## IGZO [R3m, #160], Gd at the Zn position (GdZn), modeled as ordered, q = +1 defects at 1E20/cm³, no phonon scattering by electrons or holes
r2SCAN + T-matrix and Boltzmann transport results
remark: this method missed its lab check on dopants that give free carriers; the defect's scattering is probably a little low; the real, disordered material conducts heat much less well
mean defect scattering rate of 0.5 THz phonons: 0.12 ns⁻¹
mean defect scattering rate of 1 THz phonons: 2.9 ns⁻¹
mean defect scattering rate of 1.5 THz phonons: 46 ns⁻¹
mean defect scattering rate of 2 THz phonons: 160 ns⁻¹
mean defect scattering rate of 3 THz phonons: 69 ns⁻¹
mean defect scattering rate of 4 THz phonons: 51 ns⁻¹